Simulation summary

When the polar Pca2₁ phase of HfO₂ with 3.12 cat.% Sr and compensating vacancies on 1.56% of O sites (lattice-matched to the polar phase's (111) plane under +1% biaxial strain, own minimum-energy orientation, cation disorder from a single Hf₃₁SrO₆₃ SQS) is calculated with LDA (remark: not checked against measurements), the energy relative to the polar orthorhombic Pca2_1 film is 0.0 meV per formula unit.
We ran ωB97M-V//ωB97X-D3(BJ) on the gas-phase dissociative electron attachment e⁻ + AlH(OiPr) → AlH⁻ + OiPr (remark: not checked against measurements) and found that its thermodynamic threshold (T = 0 K) is 3.26 eV.
When the reaction TiF4* + SiI3* → TiF3* + SiFI3* on Si-terminated C49-TiSi2(021) (axes a < c < b) is calculated with rev-vdW-DF2 (remark: this method puts whole depositions too far uphill; the surface itself rearranges; an adsorbate has partly split), the reaction energy with each species adsorbed separately is 0.02 eV.
When a near-interface Si dangling-bond defect backed by one N and two C at nitrided SiO2 on 4H-SiC(11-20) (0.6 Å into the 4H-SiC from interface 1, total charge 0, reaction: Si-H + H′2 → Si-H′ + HH′) is calculated with r2SCAN + transition-state theory with a kT/h prefactor (remark: one path at one site in one model; an end point may not be fully relaxed; the same calculation in HSE06 missed its lab check), the log10(k_f/s⁻¹) with zero-point energy correction at 125 °C is -12.9, the log10(k_f/s⁻¹) with zero-point energy correction at 400 °C is -2.1, the log10 k_−1 (k_−1 in s⁻¹, reverse step, ZPE-corrected) at 125 °C is -8.6 and the log10 k_−1 (k_−1 in s⁻¹, reverse step, ZPE-corrected) at 400 °C is 0.4.
We ran HSE06//r2SCAN+rVV10 on initially adsorbate-free anatase TiO₂(101) with 7.8 × 10¹⁴ O atoms/cm² replaced, 2 Cl for each O (surface area of 1.16 nm² per cell) (remark: a rebuilt layer, which a real surface needn't reach) and found that its vacuum-level shift ΔE_vac from the unmodified surface, with the slab-interior potential as reference is 1.51 eV.
We ran r2SCAN on the Cl-O pair (Cl on Cu's site and interstitial O) in Cu in Fm-3m (108-site supercell, 3.53 Å apart, sharing 1 host neighbour, O beside 6 Cu) (remark: not checked against measurements) and found that its pair binding energy (positive when binding is favorable) is 0.063 eV.
When AlF* + H* → Al* + HF* on the Al-terminated Al₃Ta(110) surface is calculated with rev-vdW-DF2 (remark: this method puts whole depositions too far uphill), the reaction energy with each species adsorbed separately is 1.10 eV.
When the gas-phase dissociation Ni(CO)2(NMe3) → Ni(CO)(NMe3) + CO is calculated with PBE0-D3(BJ)//ωB97X-D3(BJ) (remark: not checked against measurements), the bond strength (BDE, 0 K) is 1.29 eV.